[SOGGA] Zr2CoGe (P2_1/m), (001) surface plane, 13.7 Å thin film: DOS near EF (about ±0.2 eV) = 0.931 states/eV per atom
[N12] Ba2LuWO6 (Fm-3m), (110) surface plane, 8.8 Å thin film: DOS near EF (about ±0.2 eV) = 0.447 states/eV per atom
[HSE06] HfZr3N4 (P4/mmm), (110) surface plane, 11.4 Å thin film (remark: doubtful): DOS near EF (about ±0.2 eV) = 0.257 states/eV per atom
[LDA] CaCuAl, (100) slab, approximately 14 Å thick, indexed in the ordered unit cell, with Zn on the outermost Cu sites: DOS near EF (about ±0.2 eV) = 0.548 states/eV per atom
[r2SCAN] NaCl-type YSb, (001) surface plane, 12.2 Å thin film: DOS near EF (about ±0.2 eV) = 0.072 states/eV per atom
[HSE06] Au5Cu (Cmmm), (010) surface plane, 12.2 Å thin film (remark: doubtful): DOS near EF (about ±0.2 eV) = 0.214 states/eV per atom
[PBEsol] RuNiCu (Imm2), (010) surface plane, 9.0 Å thin film: DOS near EF (about ±0.2 eV) = 1.368 states/eV per atom, electron spin polarization in an energy window around EF = -16.32 %, largest on-site spin moment = 0.587 μ_B
[PBEsol+SOC] HfNbMnCo (F-43m), (110) surface, 4.3 Å film: DOS near EF (about ±0.2 eV) = 1.117 states/eV per atom, largest on-site spin moment = 2.101 μ_B, magnitude of the largest atomic orbital magnetic moment = 0.035 μ_B